{"compound": "Ga2O3 with an amorphous structure", "system": "O atom (bonded to 3 Ga; 2.68 Å from the defect) at interstitial H (charge -1; as H on metal; nearest metals Ga at 1.5 Å, Ga at 2.9 Å, Ga at 2.9 Å, Ga at 3.0 Å and Ga at 3.0 Å)", "method": "HSE06 on r²SCAN geometries", "remark": "such values missed their lab check; a learned potential made the glass; usually not the lowest form at this charge; includes a lasting rearrangement of the glass", "electric quadrupole coupling constant C_Q of the O-17 nucleus [MHz]": 5.80}
{"compound": "amorphous In-Ga oxide (In:Ga = 1:2)", "system": "O atom (bonded to 2 In and 1 Ga; 3.03 Å from the defect) at interstitial H (charge +1; as a hydroxyl; nearest metals Ga at 2.5 Å, In at 2.6 Å, In at 2.6 Å, In at 2.9 Å and In at 2.9 Å)", "method": "r2SCAN", "remark": "such values missed their lab check; a learned potential made the glass; includes a lasting rearrangement of the glass", "electric quadrupole coupling constant C_Q of the O-17 nucleus [MHz]": 4.75, "η (EFG)": 0.54}